Compound, Space group, Theory, Result
V6CrSn, Pm-3, r2SCAN meta-GGA, field gradient Vzz (V) -3.79 ×10²¹ V/m²; field gradient's asymmetry (V) 0.32; quadrupole coupling size (V) 4.77 MHz; highest NQR line (V) 1.01 MHz; field gradient Vzz (Cr) 0.00 ×10²¹ V/m²; field gradient Vzz (Sn) 0.00 ×10²¹ V/m²
NdPt4In, F-43m, r2SCAN meta-GGA, field gradient Vzz (Nd) 0.00 ×10²¹ V/m²; field gradient Vzz (In) 0.00 ×10²¹ V/m²
Ca3HgI8, R-3m, r²SCAN+rVV10, field gradient Vzz (Ca) 0.27 ×10²¹ V/m²; field gradient's asymmetry (Ca) 0.32; quadrupole coupling size (Ca) 0.267 MHz; highest NQR line (Ca) 0.057 MHz
GdCo2Si2, I4/mmm, r2SCAN meta-GGA, field gradient Vzz (Gd) -4.79 ×10²¹ V/m²; field gradient's asymmetry (Gd) 0.00; quadrupole coupling size (Gd) 147 MHz; highest NQR line (Gd) 73.5 MHz; field gradient Vzz (Co) -3.90 ×10²¹ V/m²; field gradient's asymmetry (Co) 0.00
Hf6RuZn, I4/mmm, r2SCAN meta-GGA, field gradient Vzz (Ru) -1.86 ×10²¹ V/m²; field gradient's asymmetry (Ru) 0.00; quadrupole coupling size (Ru) 20.6 MHz; highest NQR line (Ru) 6.19 MHz; field gradient Vzz (Zn) -2.96 ×10²¹ V/m²; field gradient's asymmetry (Zn) 0.00
Y3Ru2Ge2, Pbcm, r2SCAN meta-GGA, field gradient Vzz (Ru) 15.6 ×10²¹ V/m²; field gradient's asymmetry (Ru) 0.56; quadrupole coupling size (Ru) 174 MHz; highest NQR line (Ru) 49.5 MHz
Na7O2(PO4), Ibam, r2SCAN meta-GGA, field gradient Vzz (P) 0.93 ×10²¹ V/m²; field gradient's asymmetry (P) 0.22
Mg3PdO2(BO3)2, C2/m, r2SCAN meta-GGA, field gradient Vzz (B) 2.75 ×10²¹ V/m²; field gradient's asymmetry (B) 0.57; quadrupole coupling size (B) 2.70 MHz; highest NQR line (B) 1.42 MHz